According to hybrid DFT (HSE06), C<sub>24</sub>H<sub>30</sub>O<sub>18</sub>P<sub>6</sub>Tb<sub>2</sub> (P-1, no. 2) (remark: 4f levels left out) has a calculated least direct gap of 5.02 eV.

At the hybrid DFT (HSE06) level, Ca3HfZr2N6 (C2/m) shows a calculated least direct gap of 1.73 eV, a calculated band gap with spin-orbit coupling of 1.38 eV and a calculated least direct gap with spin-orbit coupling of 1.73 eV.

At the hybrid DFT (HSE06) level, GaSbO<sub>4</sub> (P2<sub>1</sub>/c, no. 14) shows a calculated least direct gap of 3.10 eV, a calculated band gap with spin-orbit coupling of 3.10 eV and a calculated least direct gap with spin-orbit coupling of 3.10 eV.

According to hybrid DFT (HSE06), CaYb(CN<sub>2</sub>)I<sub>2</sub> (Cm, no. 8) has a calculated least direct gap of 3.07 eV, a calculated band gap with spin-orbit coupling of 2.45 eV and a calculated least direct gap with spin-orbit coupling of 2.47 eV.